According to transition-state theory on optB88-vdW//r2SCAN+rVV10, the reaction Ta(NMe2)5 → Ta(NMe2)4* + NMe2* (Ta(NMe2)5 = pentakis(dimethylamido)tantalum) at a full inhibitor layer of bis(dimethylamino)dimethylsilane (bound by SiMe2(NMe2)2 → SiC4H12N* + C2H6N*; 1.3 per nm²), less one molecule per cell, on clean (110) surface of tungsten (1.48 nm² cell, gas at 10 Pa) (remark: not checked against measurements; its electronic state is in doubt; with estimated vibrations) has a log10 of the net rate per site in s⁻¹, ignoring competing reactions (150 °C) of -5.3, a log10 of the net rate per site in s⁻¹, ignoring competing reactions (250 °C) of -5.4 and a log10 of the net rate per site in s⁻¹, ignoring competing reactions (350 °C) of -5.6.

According to harmonic transition-state theory on RPBE//rev-vdW-DF2, the conversion of Si₂H₆* + Cl* into SiH₃SiH₂* + HCl* on the Si-terminated IrSi(011) slab (bulk cell with b < a < c) (remark: an adsorbate has partly split) has a log10 of the backward rate constant in s⁻¹ (300 °C, per site at unit coverages) of -0.9.

At the r2SCAN+rVV10//rev-vdW-DF2 level, the elementary step CF₃C(O)CC(O)O* + * → CF₃C(O)CCO* + O* on Cu(111) (remark: the same calculation in rev-vdW-DF2 missed its lab check) shows an activation barrier from the adsorbed reactant of 0.66 eV.

At the HSE06 level, a pair made of substitutional Ti on the Al site and a H interstitial defect in AlN (in its lowest form at each charge) (remark: the pair may not be bound; not checked against measurements) shows a lowest principal value of the elastic dipole (positive if it expands the crystal) (charge +2, Fermi level at the valence band top) of -0.8 eV, a middle principal value of the elastic dipole (positive if it expands the crystal) (charge +2, Fermi level at the valence band top) of 3.8 eV and a highest principal value of the elastic dipole (positive if it expands the crystal) (charge +2, Fermi level at the valence band top) of 17.9 eV.